niobium diboride in P6/mmm, added Zn atom, having replaced one B by kick-out, that B pushed off its site by DFT-r2SCAN -> Zn magnetic moment 0 μ_B, relaxation volume 19.6 Å3, shortest Zn-B interatomic distance 1.98 angstrom
hafnium carbide in Fm-3m, vacancy-assisted zinc migration, substitutional on the C site, paired with V_C by DFT-r2SCAN -> m_Zn, lowest-energy state 0 μ_B, relaxation volume in the lowest-energy state 11.7 Å3, closest Zn-Hf contact in the lowest-energy structure 2.52 angstrom
vanadium aluminum carbide in P6_3/mmc, zinc-for-carbon substitution by DFT-r2SCAN -> Zn magnetic moment 0 μ_B, relaxation volume 14.1 Å3, shortest Zn-V interatomic distance 2.25 angstrom, shortest Zn-C interatomic distance 2.90 angstrom